Computed values

Within rVV10, triclinic C4H10Se (P1, no. 1) (in the C4H10S lattice) is found to have a calculated direct band gap of 3.072 eV.

Within DSH, orthorhombic CaPb2Hf3O9 (Cmmm, no. 65) (at p = 3 GPa) (remark: doubtful: differences from other cells or methods may come from unequal k-meshes, smearings or other settings) is found to have a calculated direct band gap of 5.004 eV.

Within r2SCAN0, monoclinic SrCaLa2Ag2Se6 (Pm, no. 6) (in the SrCaLa2Ag2Te6 lattice) is found to have a calculated direct band gap of 3.096 eV.

A two-dimensional crystal of Cd2SSe was studied in HSE06@PBE, where its calculated direct band gap equals 2.658 eV.

orthorhombic GaAl5SbAs5 (Pmm2, no. 25) was studied in rMS-RPBEl, where its calculated direct band gap equals 1.218 eV.

Within revPBE0, orthorhombic PbGe2SSe2 (Imm2, no. 44) is found to have a calculated direct band gap of 1.321 eV.

monoclinic RbSc5Te4Se4 (Cm, no. 8) was studied in HSE, where its calculated direct band gap equals 1.482 eV.

Within GW (G₀W₀@PBEsol), rhombohedral SnCd4Te5 (R3m, no. 160) is found to have a calculated direct band gap of 1.427 eV.

Within GGA-PBEsol, triclinic MgLiCuSiSTe3 (P1, no. 1) is found to have a calculated direct band gap of 1.161 eV.

orthorhombic gallium vanadate (GaVO4) (Cmcm, no. 63) (uniaxially strained by +1.5% along [100]) was studied in DD-RSH-CAM, where its calculated direct band gap equals 6.493 eV.

Within HSE06+D3(BJ), monoclinic C20H12Cl2N4O4 (Cc, no. 9) (remark: doubtful: the cell isn't fully relaxed) is found to have a calculated direct band gap of 2.423 eV and a harmonic mean of the directional hole effective masses of 6.032 m_e.

BeHg4S5 (R3m) was studied in r²SCAN, where its calculated direct band gap equals 0.226 eV.

hexagonal BaLiBi (P6_3/mmc, no. 194) was studied in GLLB-SC, where its calculated direct band gap equals 1.519 eV.

rhombohedral Bi2TeI (R-3m, no. 166) was studied in HSE (remark: doubtful), where its calculated direct band gap equals 0.292 eV.

Within WC, Pb3Si3N8 (P-6) (on the lattice of Ge3Si3N8) (remark: doubtful: the gap is so narrow that the bands may be crossed or inverted) is found to have a calculated direct band gap of 0.190 eV.

tetragonal Ba4SnBr10 (I4/m, no. 87) was studied in BEEF-vdW, where its calculated direct band gap equals 3.634 eV.

GeH2Br2 (C2/m) was studied in HSE, where its calculated direct band gap equals 3.477 eV.

monoclinic C2H12F6N6Ti (C2/m, no. 12) (biaxially strained by +1.2% in the (001) plane) was studied in HSE06+D3, where its calculated direct band gap equals 4.593 eV, its ΔE vs. the undeformed cell equals 0.454 meV/atom and its avg. in-plane stress (+ = tension) equals 0.816 GPa.

Within evGW0@PBEsol, BaWO4 (I41/amd) is found to have a calculated direct band gap of 7.459 eV.

C8H6N2S6 (P21/c) (at 2 GPa) was studied in HSE06+D3, where its calculated direct band gap equals 1.188 eV.

CaSn2Te3 (P-3m1) was studied in GLLB-SC, where its calculated direct band gap equals 1.099 eV.

Within QSGW, rhombohedral carbonyl sulfide (COS) (R3m, no. 160) (at p = 1 GPa) is found to have a calculated direct band gap of 9.319 eV.

Within TPSSh, KAuCl4 (C2/c) is found to have a calculated direct band gap of 2.880 eV.

Within HSE, Ba2Sc2O5 (P4/mmm) is found to have a calculated direct band gap of 2.986 eV, a modulus of rigidity (Hill average) of 48.25 GPa, a Hill Young's modulus EH of 127.1 GPa, an elastic tensor component C11 of 174.1 GPa, an elastic tensor component C12 of 143.6 GPa and an elastic tensor component C13 of 65.20 GPa.

Within DD-RSH-CAM, monoclinic sulfur (S) (C2/c, no. 15) (+4.5% [010]/[001] shear strain) is found to have a calculated direct band gap of 3.526 eV.

Within OFR2, tetragonal BaHfSn2O6 (P4mm, no. 99) is found to have a calculated direct band gap of 2.907 eV.

Within LDA, KAlSe2 (I-42d) (at 2 GPa) is found to have a calculated direct band gap of 2.557 eV.

Within evGW0@r2SCAN, Al4B2N2As3P (P1) (at 10 GPa) is found to have a calculated direct band gap of 0.892 eV and a median of the energy distribution of optical transitions of 6.133 eV.

Within HSE, Cd5Zn2Se2Te5 (R3m) is found to have a calculated direct band gap of 1.075 eV.

rhombohedral As2S2Se (R-3m, no. 166) (+1.5% biaxial strain parallel to (0001), zero out-of-plane strain) was studied in Hartree-Fock, where its calculated direct band gap equals 6.191 eV.

trigonal barium antimonate (BaSb2O6) (P-31m, no. 162) (in the PbSb2O6 lattice) was studied in PBE0@PBE, where its calculated direct band gap equals 5.479 eV.

tetragonal La2ScAlO6 (I4/m, no. 87) was studied in r²SCAN, where its calculated direct band gap equals 4.001 eV.